* Pt2Al3 intermetallic (P-3m1, No. 164), In-on-Al substitution (InAl) (11-fold site), substituted fraction x = 1/18: r2SCAN ΔE_sub 1.1 eV
* ordered W0.5Mo0.5O3 (P4cc, No. 103), N-on-O substitution (NO) (next to 1 W), substituted fraction x = 1/24: rSCAN (remark: doubtful: it includes the strain energy of another functional's geometry) ΔE_sub 5.0 eV
* Zr2CN (P-3m1), Cl substituting for C (site 2 of 2), 1 in 9: MACE-MPA-0 (machine-learned potential) ΔE_sub 0.3 eV
* Y2ScInN4 (I-4m2), O substituting for N (next to 1 In, 2 Sc and 3 Y), 1 in 16: r2SCAN (remark: doubtful: it includes the strain energy of another functional's geometry) ΔE_sub -2.6 eV
* SiC (P3m1), Mo substituting for Si (site 2 of 5), 1 in 20: LDA (remark: doubtful: it includes the strain energy of another functional's geometry) ΔE_sub 4.4 eV
* TaNbCN (R3m), Sb substituting for Nb, 1 in 7: MACE-MPA-0 (machine-learned potential) ΔE_sub 5.0 eV
* BiSbSe2Te (R3m, No. 160), I-on-Te substitution (ITe), substituted fraction x = 1/7: PET-OMat-S+D3(BJ) (machine-learned potential) ΔE_sub -0.6 eV
* rutile-type silicon dioxide, F-on-O substitution (FO), substituted fraction x = 1/16: MS2 (remark: doubtful: it includes the strain energy of another functional's geometry) ΔE_sub 5.3 eV
* HfTiSi4 (F222), W substituting for Hf, 1 in 6: PBE ΔE_sub 0.4 eV
* PtZrS2Se2 (P3m1, No. 156), Br-on-S substitution (BrS) (next to 3 Zr), substituted fraction x = 1/8: PET-MAD-S 1.6 (machine-learned potential) (remark: doubtful: it includes the strain energy of another functional's geometry) ΔE_sub 0.1 eV
* palladium nickel silicide PdNiSi2 (Pmn21, No. 31), Co-on-Pd substitution (CoPd), substituted fraction x = 1/8: r2SCAN ΔE_sub -0.2 eV
* barium aluminum germanide BaAlGe (P-6m2, No. 187), Ga-on-Al substitution (GaAl), 1 in every 8, with +2.25% equibiaxial strain parallel to (0001) in the ordered crystal's frame: PBE ΔE_sub -0.2 eV
* AlInPAs (Pmm2, No. 25), Se-on-P substitution (SeP), substituted fraction x = 1/8: PET-OMAD-S (machine-learned potential) ΔE_sub -0.4 eV
* gallium aluminum arsenide Ga2AlAs3 (Imm2, No. 44), Te-on-As substitution (TeAs) (next to 1 Al and 3 Ga), +0.75% biaxial strain in the (001) plane, 1/15 doping: PBE (remark: doubtful: it includes the strain energy of another functional's geometry) ΔE_sub 1.0 eV
* SbSI (Pnma), Te substituting for I, 1 in 8: LDA (remark: doubtful: it includes the strain energy of another functional's geometry) ΔE_sub 1.9 eV
* yttrium aluminum indium nitride YAl3In2N6 (P3m1, No. 156), C-on-N substitution (CN) (site 1 of 6), substituted fraction x = 1/24: LDA (remark: doubtful: it includes the strain energy of another functional's geometry) ΔE_sub 4.6 eV